Ba2Rh2Sn [C2/c] by r²SCAN → C44 21.4 GPa, C55 18.5 GPa, C66 17.6 GPa, C15 -0.8 GPa, C25 2.4 GPa, C35 -0.2 GPa
TbNiC2 [Amm2] by r²SCAN → C11 225 GPa, C12 72.6 GPa, C13 85.1 GPa, C22 398 GPa, C23 160 GPa, C33 338 GPa
CaC2-type lutetium dicarbide by r²SCAN → C11 218 GPa, C12 83.0 GPa, C13 24.3 GPa, C33 549 GPa, C44 10.1 GPa, C66 101 GPa
W2OF8 [P1] by r²SCAN+U+rVV10 → C44 16.9 GPa, C55 21.3 GPa, C66 8.6 GPa, C14 1.9 GPa, C15 2.2 GPa, C16 3.1 GPa
Ru2PtGa3 [Cmmm] by r²SCAN → C11 346 GPa, C12 171 GPa, C13 164 GPa, C22 322 GPa, C23 152 GPa, C33 325 GPa
VC10N2H8F3 [I222] by r²SCAN+rVV10 → C44 8.0 GPa, C55 3.3 GPa, C66 9.9 GPa
BaZnAsO [P-3m1] by r²SCAN → C11 106 GPa, C12 55.3 GPa, C13 36.4 GPa, C33 113 GPa, C44 27.3 GPa, C14 -6.0 GPa
ZrAg2 [I4/mmm] by r²SCAN (remark: elastically unstable) → C11 129 GPa, C12 135 GPa, C13 94.9 GPa, C33 175 GPa, C44 58.2 GPa, C66 92.7 GPa
UNb3O10 [Fddd] by r²SCAN+U → C44 44.6 GPa, C55 45.1 GPa, C66 77.6 GPa
Hf2Mn3Co [R-3m] by r²SCAN → C11 238 GPa, C12 62.8 GPa, C13 58.0 GPa, C33 250 GPa, C44 86.3 GPa, C14 14.9 GPa
lanthanum borate [Cmcm] by r²SCAN → C11 236 GPa, C12 75.6 GPa, C13 109 GPa, C22 233 GPa, C23 110 GPa, C33 293 GPa
Mg2Au2Sn [P4/mbm] by r²SCAN → C11 106 GPa, C12 78.3 GPa, C13 67.3 GPa, C33 94.0 GPa, C44 38.0 GPa, C66 24.9 GPa